DFT-r2SCAN gives NaSr3Be3(BO3)3F4 in R3m a Kurtz–Perry effective second-harmonic generation coefficient d_KP of 0.84 pm/V, a max. d_SHG (all polarizations parallel) of 1.18 pm/V and a Miller coefficient of 0.255 pm/V.

DFT-r2SCAN predicts that orthorhombic Zn2SiO5 in Imm2 has a Kurtz–Perry effective second-harmonic generation coefficient d_KP of 0.39 pm/V, a max. d_SHG (all polarizations parallel) of 0.64 pm/V and a Miller coefficient of 0.073 pm/V.

DFT-r2SCAN gives orthorhombic NaZnSiO3(OH) in P2_12_12_1 a Kurtz–Perry effective second-harmonic generation coefficient d_KP of 0.08 pm/V, a max. d_SHG (all polarizations parallel) of 0.10 pm/V and a Miller coefficient of 0.018 pm/V.

DFT-r2SCAN predicts that half-Heusler YNiSb has a Kurtz–Perry effective second-harmonic generation coefficient d_KP of 167 pm/V, a max. d_SHG (all polarizations parallel) of 229 pm/V, a refractive index of 4.084 and a Miller coefficient of 0.043 pm/V.

DFT-r2SCAN predicts that NaLiCO3 in P-62m has a Kurtz–Perry effective second-harmonic generation coefficient d_KP of 0.34 pm/V, a max. d_SHG (all polarizations parallel) of 0.49 pm/V and a Miller coefficient of 0.178 pm/V.

DFT-r2SCAN gives tetragonal ordered Mg0.5Cd0.5S in I-42d a Kurtz–Perry effective second-harmonic generation coefficient d_KP of 5.62 pm/V, a max. d_SHG (all polarizations parallel) of 7.67 pm/V and a Miller coefficient of 0.131 pm/V.

DFT-r2SCAN predicts that tetragonal Hf2TiNi4Sb4 in I-42m has a Kurtz–Perry effective second-harmonic generation coefficient d_KP of 94.5 pm/V, a max. d_SHG (all polarizations parallel) of 129 pm/V and a Miller coefficient of 0.018 pm/V.

DFT-r2SCAN gives tetragonal Zr2RuPtSb2 in I-42d a Kurtz–Perry effective second-harmonic generation coefficient d_KP of 42.5 pm/V, a max. d_SHG (all polarizations parallel) of 58.0 pm/V and a Miller coefficient of 0.012 pm/V.

DFT-r2SCAN gives tetragonal Tl2HgSnSe4 in I-42m a Kurtz–Perry effective second-harmonic generation coefficient d_KP of 17.4 pm/V, a max. d_SHG (all polarizations parallel) of 23.7 pm/V and a Miller coefficient of 0.031 pm/V.

DFT-r2SCAN gives 24R-silicon carbide a Kurtz–Perry effective second-harmonic generation coefficient d_KP of 6.26 pm/V, a max. d_SHG (all polarizations parallel) of 11.1 pm/V and a Miller coefficient of 0.036 pm/V.

DFT-r2SCAN gives tetragonal Ca4SbPO in I4mm a Kurtz–Perry effective second-harmonic generation coefficient d_KP of 2.23 pm/V, a max. d_SHG (all polarizations parallel) of 4.74 pm/V and a Miller coefficient of 0.010 pm/V.

DFT-r2SCAN predicts that Sr2Zn2O2TeS in P3m1 has a Kurtz–Perry effective second-harmonic generation coefficient d_KP of 4.21 pm/V, a max. d_SHG (all polarizations parallel) of 5.61 pm/V and a Miller coefficient of 0.067 pm/V.

DFT-r2SCAN gives hexagonal Nd3CuSiS7 in P6_3 a Kurtz–Perry effective second-harmonic generation coefficient d_KP of 0.99 pm/V, a max. d_SHG (all polarizations parallel) of 2.06 pm/V and a Miller coefficient of 0.005 pm/V.

DFT-r2SCAN predicts that ZnIn2Te2S2 in P1 has a Kurtz–Perry effective second-harmonic generation coefficient d_KP of 44.2 pm/V, a max. d_SHG (all polarizations parallel) of 75.3 pm/V and a Miller coefficient of 0.178 pm/V.

DFT-r2SCAN predicts that orthorhombic SiSeS in Ima2 has a Kurtz–Perry effective second-harmonic generation coefficient d_KP of 0.69 pm/V, a max. d_SHG (all polarizations parallel) of 1.12 pm/V and a Miller coefficient of 0.019 pm/V.

DFT-r2SCAN gives triclinic barium hexafluoroarsenate in P1 a Kurtz–Perry effective second-harmonic generation coefficient d_KP of 0.25 pm/V, a max. d_SHG (all polarizations parallel) of 0.40 pm/V and a Miller coefficient of 0.218 pm/V.